Simulation summary

crystal, space group, method, magnetic moment [Bohr magnetons per atom]
PbSO4, "P-3m1, #164", PBE, 0.00